crystal & symmetry & system & method & remark & work function Φ [eV] \\
\hline
tetragonal Mo$_{4}$Zr(100) surface & I4/m & 10.7 Å film & HSEsol & - & 4.39 \\
In$_{2}$Sc$_{3}$Mg & - & thin (10$\bar{1}$0)-oriented layer, about 9 Å thick ({211} on the underlying cubic axes), with Al for the outermost In & PBEsol & - & 3.65 \\
tetragonal InPu(101) surface & P4/mmm & 10.5 Å film & BLYP & - & 3.21 \\
Mo$_{3}$W$_{2}$S$_{2}$Se$_{8}$ & - & substitutional Ta impurity at the W site (Ta$_\text{W}$) (next to 6 Se) in a sheet, 16.7% Ta & PBEsol & - & 5.43 \\
monoclinic Al$_{11}$Cu(100) surface & C2/m & 21.7 Å film & r2SCAN & - & 4.08 \\
tetragonal ordered TiIn$_{0.8}$Ga$_{0.2}$(101) surface & P4/mmm & 11.6 Å film & PBEsol & - & 3.75 \\
GaIr$_{2}$CaSi & - & thin (100)-oriented layer, about 8 Å thick (on the ordered crystal's own axes), with La for the outermost Ca & r2SCAN & - & 3.94 \\
monoclinic Nb$_{2}$FeS$_{6}$ & C2/m & 2D sheet, 1 layer & SOGGA & - & 5.58 \\
Ag7Cu2 & C2/m & (100) surface, 13.0 Å film & LDA & - & 4.58 \\
trigonal NbTaC(11$\bar{2}$0) surface & P3m1 & 7.8 Å film & r2SCAN & - & 3.46 \\
orthorhombic LaLiGe$_{2}$(001) surface & Pnma & 21.5 Å film & HSE06 & doubtful: this k-mesh is coarse for a metal & 3.50 \\
K2MgCoH6 & P-3m1 & (11-20) surface, 11.5 Å film & LDA & - & 2.71 \\
Fe3CoNi & - & (11-20) film, about 7 Å thick & HSE06 & not the ground state & 4.00 \\
TiNi martensite(001) surface & - & 13.9 Å film & r2SCAN & - & 4.00 \\
tetragonal Pt$_{6}$IrFe(100) surface & I4/mmm & 3.9 Å film & HISS & doubtful & 5.50 \\
SrAl & - & (11-20) film, about 9 Å thick, with Ga for the outermost Al & HSE06 & - & 3.11 \\
orthorhombic Co$_{6}$FeMn$_{5}$(010) surface & Cmmm & 6.0 Å film & HISS & - & 4.07 \\
Ga$_{3}$Nb$_{5}$ & - & thin (101)-oriented layer, about 11 Å thick, with Hf for the outermost Nb & HISS & - & 3.83 \\
orthorhombic ZnCa$_{3}$(100) surface & Pnma & 3.9 Å film & LDA & - & 1.52 \\
Cr5Al & Cmmm & (010) surface, 12.1 Å film & BLYP & doubtful & 4.06 \\
tetragonal GaZnPdRh(110) surface & P4mm & 12.9 Å film & HSE06 & - & 4.78 \\
La2AlSi & - & (110) film, about 10 Å thick (on the ordered crystal's own axes), with Y for the outermost La & r2SCAN & - & 3.04 \\
Zn$_{2}$ZrMg & - & thin (110)-oriented layer, about 12 Å thick & HSE06 & - & 4.35 \\
Sn4PSe3 & I4/mmm & (100) surface, 5.8 Å film & LDA & - & 4.76 \\
TiCoNi2Al2 & Cmmm & (010) surface, 12.4 Å film & vdW-DF2 & - & 4.65 \\
La2PtGa & P21/m & (010) surface, 8.6 Å film & SG4 & - & 2.97 \\
CeH2P2O6 & - & La substituting for Ce in a sheet, 1 in 4 & PBEsol & - & 6.87 \\
tetragonal SnNiRhLaSb(100) surface & P4/nmm & 6.6 Å film & HSE06 & - & 3.96 \\
hexagonal ordered YTe$_{0.5}$Se$_{0.5}$(11$\bar{2}$0) surface & P6$_{3}$/mmc & 8.2 Å film & PBEsol & - & 3.12 \\
Zr$_{8}$NO$_{2}$ & - & thin (10$\bar{1}$0)-oriented layer, about 12 Å thick (on the ordered crystal's own axes) & HSE06 & - & 3.10 \\
Ca3Mg4Y2 & P-3m1 & (0001) surface, 10.2 Å film & PBEsol & - & 2.62 \\
tetragonal Pt$_{2}$LaMg$_{2}$(100) surface & I4/mmm & 8.1 Å film & r2SCAN & - & 3.47 \\